Computed values

DFT (r2SCAN) predicts that neutral Zr_Ni in ZrNi₂Cu (I4/mmm, no. 139) (periodic cell with 32 atoms) has a mean radial displacement of the defect's first coordination shell (positive outward) of 0.074 Å and a maximum host-atom displacement Δr_max of 0.153 Å.